Simulation summary

Formula	Symmetry	Case	Theory	Remark	Result
α-cristobalite SiO2(101) surface with 2.4 OSi(CH3)3 and 2.4 OH groups per nm²	-	O atom (in a molecule with no bond to the surface; bonded to S; one of 2 alike) of intact adsorbed MeSO3H, coverage 0.61 per nm²	r2SCAN ΔSCF on r2SCAN+rVV10 geometries	its lab check passed, but had no case like this; one of several forms of this termination	E_B(O 1s) (adsorbate-free surface E_vac = 0, calibrated to one experimental line) 537.24 eV; O 1s core-level shift with respect to the substrate line -0.03 eV; initial-state term of ΔE_B(O 1s) relative to the substrate line -0.12 eV; relaxation contribution to the O 1s chemical shift with respect to the substrate peak 0.09 eV
non-polar orthorhombic (Pbcn) HfO2 with Be on 3.12% of the cation sites and compensating vacancies on 1.56% of the O sites	-	clamped to the polar phase's (001) plane at 0% biaxial strain, in its own lowest orientation, one quasi-random Hf31BeO63 cell	r2SCAN+rVV10	-	volume per cation site 36.71 Å³; average in-plane stress (positive = tensile, negative = compressive) 5.0 GPa
(10-10) face of GaN with all outermost Ga singly NH2-terminated and all outermost N singly H-terminated	-	reaction NH2* + HCOOH → O2CH* + NH3 (surface group's replacement), 0.99 nm² cell	rev-vdW-DF2//r2SCAN+rVV10	not checked against measurements	adsorption energy prior to reaction (negative values indicate binding) -0.42 eV; final-state energy with the by-product desorbed, referenced to the isolated reactants -0.51 eV; net energy change from isolated reactants to isolated products at the most favorable site examined -0.70 eV; E(adsorbed products before desorption) − E(separated reactants) -0.89 eV; E_des of the gas-phase product 0.38 eV
β-Si3N4(0001) with 6.0 NH2 and 6.0 NH per nm²	-	band of the symmetric stretch of H bonded to two B (one mode per cell) at the reacting site after the step N-H* + B2H6 → N-B2H5* + H2, 1.5 nm² cell	DFT (PBEsol)	not checked against measurements; the product may have lower forms	IR intensity per cell with the field normal to the surface 5.1 km/mol
manganese cluster containing 2 atoms, supported on molybdenum(110)	-	lowest form found, unreacted with the surface	RPBE	the same calculation in r2SCAN+rVV10 missed its lab check	E_b = [n E_adatom/slab − E_cluster/slab − (n − 1) E_slab]/n 0.11 eV; dissociation energy for loss of one atom as an isolated adatom 0.22 eV; binding energy per atom relative to free atoms (positive = bound) 2.96 eV
zinc-blende InP	F-43m, #216	Na_i center, charge +1	HSE06 hybrid DFT	-	distance between Na and its 4 nearest P neighbours 2.62 Å; Na–P bond-stretching force constant (4 nearest P neighbours) 3.1 eV/Å²; distance between Na and its 6 nearest In neighbours 3.06 Å; Na–In bond-stretching force constant (6 nearest In neighbours) 1.5 eV/Å²
monoclinic HfO2	P21/c	Nb on Hf's site next to interstitial H, charge -1, spin 1/2, about C1 symmetry, nucleus: Nb with 1 H at 1.76 Å and 7 O at 2.08 to 2.32 Å, part of the defect and with the most spin	HSE06 hybrid DFT	not checked against measurements	eQV_zz/h of the ⁹³Nb nucleus -46.5 MHz; η_EFG 0.86
alpha-Al2O3	R-3c, #167	Os_Al center, charge -2, spin 1/2, about C1 symmetry	r2SCAN on HSE06 geometries	this charge is never the stable one	integrated spin density summed over all Al sites 0.04 electrons; integrated spin density summed over all O sites 0.29 electrons; integrated spin density summed over all Os sites 0.67 electrons
Si diffusion in fcc Al along the Σ3 (112) symmetric tilt grain boundary with tilt axis [1-10]	-	-	RPBE	the same calculation in r2SCAN missed its lab check	relative energy of substitutional Si, referenced to the most stable Si state there 0.00 eV; substitutional silicon–aluminum vacancy pair energy relative to the most stable silicon state there 0.41 eV; relative stability of the Si interstitial/interstitialcy (energy above the lowest-energy Si state there) 0.30 eV
H at an interstitial site near the interface between the MoS2 monolayer and its amorphous SiO2 overlayer	-	0.4 Å into the monolayer MoS2 from interface 1, bonded to 1 O at charge +1, bonded to 1 H at charge -1	HSE06+D3(BJ)	one site in one model; the defect moves or rebonds away from this site; its depth differs with its charge	net spin magnetic moment in charge state -1 0.00 μ_B; d_min of the H atom (bond to H, q = -1) 0.751 Å; q_IAO(H), charge state -1 -0.03 e
K substituting for Mo in amorphous Mo2C	-	mean over sites	r2SCAN meta-GGA	not checked against measurements; a learned potential made the glass	formation energy of the substitutional atom, bulk K and Mo references 5.06 eV
fifth transition state in the aqueous cleavage of the Si-O bond of Si(NH2)(OH)2-OSiH3 (a cluster model of silicon oxynitride) by H3PO4 with H3O⁺	-	3 further explicit waters, etchant at 1 mol/L, its parts already together, associative path; at this point: H transfer	B3LYP-D4/C-PCM	-	Si–O_LG distance (LG: leaving group) 1.831 Å; magnitude of the unstable-mode frequency 432 cm^-1
gaseous LaH(NMe2)2	-	name: bis(dimethylamido)hydridolanthanum	binary-encounter-Bethe (BEB) theory on Hartree-Fock orbitals with an ωB97M-V threshold	not checked against measurements	peak electron-impact TICS 22.0 Å²; electron energy at the peak of the ionisation cross section 72 eV
a free-standing (100) film of 6 cation layers cut from cubic (fluorite, Fm-3m) CeO2	-	in-plane lattice relaxed, with areas as cut, bare	r2SCAN+rVV10	not checked against measurements; the k-mesh can miss a band edge	mean electron affinity χ of the two faces, referenced to the bulk conduction band minimum 5.56 eV
CoH(PF3)4* dissociation into Co(PF3)4* and H* on Si-terminated CoSi2(111) with 6.1 preadsorbed Co atoms per nm²	-	1.49 nm² cell	r2SCAN+rVV10//rev-vdW-DF2	the same calculation in rev-vdW-DF2 missed its lab check on clean surfaces' barriers; the barrier may be far too high, as the path may not begin at the reactant's lowest pose; may include the slab's own magnetism; the program warned about an electronic state; only an estimate, as no saddle converged	transition-state energy relative to the gas-phase reactant -0.99 eV
reaction Ir(C2H4)2(Cp)* → Ir(cyclo[CCHCHCHCH])(C2H4)2* + H* on Ir(211) precovered with 1.6 (Cp) per nm²	-	1.82 nm² cell	RPBE//rev-vdW-DF2	an adsorbate's ring lies on the surface, and has nearly left its metal; the reactant is unbound in this method, so this means little	activation energy (E_a) relative to the adsorbed reactant state 0.51 eV
low-density amorphous structure of InGaZnO4 at 5.24 grams per cubic centimetre	-	O atom (bonded to 2 In, 1 Ga and 1 Zn; 2.61 Å from the defect) at an O vacancy with one H 2.5 Å away (charge -1; as H on metal; the missing O was bonded to 2 In and 2 Zn; the metals nearest to the vacant site are In at 1.7 Å, Zn at 1.8 Å, In at 2.1 Å, Zn at 2.3 Å and Ga at 3.4 Å)	HSE06 on r2SCAN geometries	such values missed their lab check; a learned potential made the glass; it may ionize in a larger cell; metals trap two of the electrons, and in HSE06 such forms are almost never as stable as charge +1	oxygen-17 quadrupolar coupling C_Q -3.29 MHz
hydroxylated monoclinic ZrO2(-111) with 2.3 singly coordinated (terminal) OH, 2.3 bridging OH and 2.3 H2O per nm²	-	reaction O-H* + SiH2(NEt2)2 → O-SiH2(NEt2)* + HNEt2 (first ligand exchange), 1.33 nm² cell	r2SCAN+rVV10	the saddle covers only part of the step	ZPE correction to the forward barrier from an intermediate -0.04 eV; difference in zero-point energy between the transition state and the separated reactants 0.05 eV
TiN/o-Hf0.5Zr0.5O2/TiN stack in short circuit ((001)-oriented Pca2_1 film, Ti-terminated (111) electrodes)	-	8 cation planes thick, ordered alloy, rock-salt TiN strained to fit the film, abrupt single-domain model, polarization counted from cubic fluorite, with V in place of all the outermost cations and 1/2 O added for each outermost cation at its top interface, polarized away from the top interface	LDA on r2SCAN+rVV10 geometries	not checked against measurements; some inner layers became distorted; sensitive to spin; the reference film became distorted at an interface	top-interface n-type SBH change from its stoichiometric value 1.13 eV
amorphous In-Ga-Zn oxide (In:Ga:Zn = 3:2:1)	-	In atom (with a share of the trapped electrons; neighbours O at 2.18, 2.18, 2.19 and 2.37 Å; nearest metal Ga at 2.68 Å; 1.85 Å from the defect) at an O vacancy holding one H (charge -1; as H on metal; the missing O was bonded to 1 In, 2 Ga and 1 Zn; nearest metals Ga at 1.8 Å, In at 1.9 Å, Ga at 2.3 Å, Zn at 2.3 Å and Ga at 3.5 Å)	r2SCAN meta-GGA	not checked against measurements; a learned potential made the glass; metals trap two of the electrons, and in HSE06 such forms are almost never as stable as charge +1; without the cell's charged background, about 0.2 eV higher per unit of positive charge; with the core hole its sign may differ	In 1s binding energy shift without final-state effects, relative to the In average in the defect-free film 0.30 eV; initial-state In 1s core-level binding energy shift relative to the same atom in the defect-free structure 0.20 eV
bixbyite In2O3	-	Ca_In center, on the In site with 6 O neighbours at a mean 2.18 Å, net spin 2 μB at charge +1 and 1 μB at charge 0	HSE06 hybrid DFT	the same atoms are lower as another defect; the host also self-traps holes; such energies were too low in their lab check	Franck-Condon photoionization energy for hole release from charge +1 1.57 eV
bare Rh(111)	-	ordered monolayer of the alkyne C8H6 (R-C≡CH → RCC* + ½ H2, R = phenyl), 4.6 molecules per nm², 2 per cell	optB88-vdW on rev-vdW-DF2 geometries	this kind of calculation missed its lab check; such changes were mostly too negative; noisy by about 0.05 eV	ΔΦ -1.58 eV
clean, distorted cubic TaN(100) surface	-	C atom (bonded to 3 H and Ga, and to Ta of the surface; one of 2 alike) of intact adsorbed GaMe3, coverage 0.65 per nm²	RPBE ΔSCF on r2SCAN+rVV10 geometries	not checked against measurements; the thin slab distorts; the surface is metastable, as it has a lower form; the slab is probably too thin, so it may be 0.4 eV off	C 1s CLS (ref.: C bonded to 3 H and Ga in GaMe3 gas, WF of adsorbate-free surface added) -1.60 eV
reaction of TiBr4 with PH3 to form Ti(PH2)Br3 and HBr in the gas phase	-	-	ωB97M-V//ωB97X-D3(BJ)	this method missed its lab check on transition metals' reaction enthalpies	H(products) − H(reactants) at 298 K 112.7 kJ/mol; Δ_rG(100 °C, 1 bar) 104.3 kJ/mol; Δ_rG(200 °C, 1 bar) 101.6 kJ/mol; Δ_rG(300 °C, 1 bar) 98.8 kJ/mol; Δ_rG(400 °C, 1 bar) 95.8 kJ/mol
rhombohedral LaAlO3	R-3c, #167	W_Al center	DD-RSH-CAM	a charge may not be stable	lowest stable charge state q -2 e
a-Al2O3/a-In3GaZn2O8 stack	-	O atom (bonded to 3 Al at 1.79 to 1.85 Å; 2.5 Å from the defect's centre; 5.3 Å into the amorphous Al2O3 from the other interface) at an O vacancy (charge 0; 5.2 Å into the amorphous Al2O3 from the interface) in a stack	r2SCAN ΔSCF on HSE06 geometries	atoms' shifts narrowly missed their lab check; one small model of the interface	O 1s core-level shift relative to the same atom in the defect-free structure 0.00 eV
Ti substituting for Al at the coincidence interface of Al3Sc(111) with N-terminated WC-type TaN(0001)	-	most stable site, one solute atom per 0.87 nm², matched at 1:4 surface cells, rotated by 0°, TaN strained by -1.6% and -1.6%	r2SCAN meta-GGA	an idealized interface, with no sites tried inside the TaN; a lower, rearranged form isn't counted	minimum Ti-N distance from the solute 2.02 Å; on-site moment of the Ti solute by Hirshfeld population analysis 0.00 μ_B; Voronoi cell volume of the Ti solute 12.9 Å³
hydroxylated h-La2O3(0001) (10.0 OH nm⁻²)	-	band of the symmetric Hf-O stretch of O bonded to Hf and three La (mixed with the La-O stretch of O bonded to Hf and three La; one mode per cell) at the reacting site after the step O-H* + O-HfCl3* → (O)2HfCl2* + HCl (earlier: HfCl4 binds at O-H and loses Cl as HCl), 1.2 nm² cell	r2SCAN+rVV10	such values missed their lab check in r2SCAN+rVV10; one of several forms of this termination; the product may have lower forms	harmonic vibrational frequency 671 cm^-1; vibrational wavenumber in the harmonic approximation with hydrogen exchanged for deuterium 677 cm^-1
amorphous phase of In-Ga-Zn-O with 5:1:3 cation stoichiometry	-	In atom (bonded to 6 O; 2.62 Å from the defect) at interstitial H (charge -1; as a hydroxyl; nearest metals Zn at 2.6 Å, In at 2.6 Å, Ga at 2.6 Å, Zn at 2.6 Å and Ga at 2.7 Å)	r2SCAN meta-GGA	not checked against measurements; a learned potential made the glass; it may ionize in a larger cell; metals trap two of the electrons, and in HSE06 such forms are almost never as stable as charge +1; includes a lasting rearrangement of the glass; without the cell's charged background, about 0.2 eV higher per unit of positive charge; with the core hole its sign may differ	In 1s binding energy shift without final-state effects, relative to the In average in the defect-free film 0.10 eV; initial-state In 1s core-level binding energy shift relative to the same atom in the defect-free structure -0.35 eV
Nb4N3	I4/mmm	Zn on N's site, the lowest of the inequivalent sites	RPBE on r2SCAN geometries	not checked against measurements	Zn impurity formation energy, referenced to bulk Zn and N2 5.74 eV
MgZnO2	Pmc21	interstitial Pd, an ordered alloy	HSE06 hybrid DFT	a lower state may be missing; less sure for a partly filled d or f shell; the host's gap may be too narrow; this method missed its lab check	(+3/+2) defect level above the top of the valence band 0.32 eV; (+3/+2) defect level below the bottom of the conduction band 3.54 eV; (+2/+1) defect level above the top of the valence band 1.31 eV; (+2/+1) defect level below the bottom of the conduction band 2.55 eV; (+1/0) defect level above the top of the valence band 2.17 eV; (+1/0) defect level below the bottom of the conduction band 1.70 eV
amorphous ternary oxide containing indium and gallium in a mole ratio of 2 to 1	-	In atom (with a share of the trapped electrons; neighbours O at 2.12, 2.16, 2.24 and 2.29 Å; nearest metal In at 3.07 Å; 1.69 Å from the defect) at an O vacancy (charge 0; the missing O was bonded to 4 In; nearest metals In at 1.7 Å, In at 1.9 Å, In at 2.3 Å, In at 2.4 Å and Ga at 3.5 Å)	LAK on r2SCAN geometries	such values missed their lab check, which had only other elements; a learned potential made the glass; it may ionize in a larger cell	nuclear quadrupole interaction constant C_Q(¹¹⁵In) 173 MHz; quadrupolar asymmetry 0.71